Calculated properties

Calculations on Cl_i in cubic Ca3AsCl3 (Pm-3m, no. 221) (under the most favorable growth conditions for the defect) with r2SCAN+rVV10 with HSE06 band edges (remark: further charges may be stable) yield a formation energy at the VBM for charge state 0 of 1.88 eV and a formation energy at the VBM for charge state -1 of 2.28 eV.
Calculations on Sn_In in cubic ZrAuIn (F-43m, no. 216) (under the most favorable growth conditions for the defect) with r2SCAN with HSE06 band edges (remark: Its formation energy is below zero at every Fermi level, so either the crystal takes up this defect in bulk, or a competing phase that would limit it isn't listed) yield a formation energy at the VBM for charge state +1 of -0.79 eV and a formation energy at the VBM for charge state 0 of -0.12 eV.
Calculations on V_Al in monoclinic Sr2AlGeP (P21/m, no. 11) (under the most favorable growth conditions for the defect) with r2SCAN+rVV10 with HSE06 band edges yield a formation energy at the VBM for charge state +2 of 1.12 eV, a formation energy at the VBM for charge state +1 of 0.92 eV, a formation energy at the VBM for charge state 0 of 1.58 eV and a formation energy at the VBM for charge state -1 of 2.52 eV.
Calculations on N_i in 4H-SiC (P63mc, no. 186) (under the most favorable growth conditions for the defect) with r2SCAN with HSE06 band edges yield a formation energy at the VBM for charge state +3 of 4.78 eV, a formation energy at the VBM for charge state +2 of 4.33 eV, a formation energy at the VBM for charge state +1 of 4.62 eV, a formation energy at the VBM for charge state 0 of 5.63 eV and a formation energy at the VBM for charge state -1 of 7.88 eV.
Calculations on V_P in hexagonal K5AuP2 (P63/mmc, no. 194) (under the most favorable growth conditions for the defect) with r2SCAN+rVV10 with HSE06 band edges yield a formation energy at the VBM for charge state +2 of 0.64 eV, a formation energy at the VBM for charge state +1 of 0.27 eV, a formation energy at the VBM for charge state 0 of 1.38 eV, a formation energy at the VBM for charge state -1 of 2.84 eV and a formation energy at the VBM for charge state -2 of 4.59 eV.
Calculations on V_Ag in stannite Ag2CdSnS4 (under the most favorable growth conditions for the defect) with r2SCAN+rVV10 with HSE06 band edges yield a formation energy at the VBM for charge state +1 of 1.35 eV, a formation energy at the VBM for charge state 0 of 1.20 eV and a formation energy at the VBM for charge state -1 of 1.29 eV.
With r2SCAN with HSE06 band edges, we obtain for Al_Be in tetragonal MgBeSn2P4 (I-4, no. 82) (under the most favorable growth conditions for the defect) (remark: further charges may be stable) a formation energy at the VBM for charge state +1 of -0.91 eV.
With r2SCAN with HSE06 band edges, we obtain for As_Sb in cubic ordered GaSb0.125As0.875 (F-43m, no. 216) (under the most favorable growth conditions for the defect) (remark: Its formation energy is below zero at every Fermi level, so either the crystal takes up this defect in bulk, or a competing phase that would limit it isn't listed) a formation energy at the VBM for charge state 0 of -0.36 eV.